Formula & Space group & System & Theory & Remark & Result \\
\hline
CaMg$_2$Zn$_9$ & No. 12 & - & HISS & - & density of states within about 0.4 eV of the Fermi energy 0.229 states/eV per atom \\
TaMoNiAl & No. 216 & - & r2SCAN+rVV10 & - & E$_{form}$ -0.17 eV/atom \\
RhPt$_3$ & No. 166 & - & DFT (PBEsol) & - & mean atomic volume 14.7 Å³/atom \\
Hf6FeCo2N6 & Fmmm & - & r2SCAN meta-GGA & doubtful & total magnetic moment per atom 0.10 μB per atom \\
Cs$_2$TcBr$_6$ & No. 225 & (1 1 0) face, 7.4 Å film & r2SCAN meta-GGA & - & E$_{surf}$ 0.12 J m-2 \\
SnGeSb$_4$Te$_8$ & No. 6 & ultrathin sheet, 2 layers & rVV10 & - & average nearest-neighbour interatomic distance 3.028 Å; out-of-plane distance between the outermost atoms 25.61 Å; mean interlayer spacing ⟨d⟩ 14.21 Å \\
SrRh$_2$Sn$_2$ & No. 139 & (1 0 1) face, 12.3 Å film & r2SCAN meta-GGA & - & E$_{surf}$ 1.20 J m-2 \\
In$_6$As$_5$Sb & No. 2 & - & DFT (PBEsol) & - & lattice parameter along the a axis 4.036 Å; lattice constant b 7.006 Å; unit cell dimension c 10.71 Å \\
LuTeH & P-6m2 & (11-20) surface, 5.8 Å film & r2SCAN+D3(BJ)-ATM+SOC & - & calculated energy gap 1.23 eV \\
Fe2CoNi2 & R-3m & (10-11) surface, 8.6 Å film & DFT (PBEsol) & - & total magnetic moment per atom 1.64 μB per atom \\
Ti5TaAl6 & Cmmm & neutral Al-on-Ti antisite (next to 8 Al, 1 Ta and 3 Ti), 36-atom cell, from the pure elements & MACE-MPA-0 (machine-learned potential) & - & ΔE$_f$ 0.35 eV \\
Pt$_5$Cu$_3$ & No. 1 & neutral platinum vacancy (site 4 of 5), 24-atom cell, Cu-rich & HSE06 hybrid DFT & doubtful: it includes the strain energy of another functional's geometry & ΔE$_f$ 1.27 eV \\